First-principles data

Task: estimate the r2SCAN result for SiGe (F-43m) with 6.25% of the Si atoms replaced by Mn (1.5×10²¹ cm⁻³) (non-SOC calculation, ordered alloy host at its undoped r2SCAN lattice constants, periodic neutral impurity array) (remark: not checked against measurements; its carriers are neither clearly free nor bound; the valence band edge is ill-defined).
Answer: mean energy of the majority-spin Mn d level in the valence band above the valence band edge -0.12 eV, bottom of the majority-spin Mn d level in the valence band (above the valence band edge) -0.28 eV, highest energy of the majority-spin Mn d-derived level in the valence band, above the VBM 0.09 eV, percentage filling of the majority-spin Mn-d level within the valence band 73 % and share on Mn of the majority-spin Mn d level in the valence band 28 %